Simulation summary

When ZrHf3Al2C2 (P3m1) is calculated with GGA-PBEsol, the electrical resistivity at 300 K is 15.7 μΩ cm.